We ran r²SCAN+rVV10 on the reaction Ru(dmbd)(CO)3 → Ru(dmbd)(CO)2* + CO* (Ru(dmbd)(CO)3 = tricarbonyl(2,3-dimethylbutadiene)ruthenium) at a full inhibitor layer of pyridine (bound by pyridine → C5H4N* + ½ H2; 4.5 per nm²), less one molecule per cell, on bare (100) face of TiN (1.78 nm² cell) and found that its QTAIM charge of the reacting Ti atom at the transition state is 1.95 e, its QTAIM charge of the reacting Ru atom at the transition state is 0.80 e and its QTAIM charge of the reacting C atom at the transition state is 1.18 e.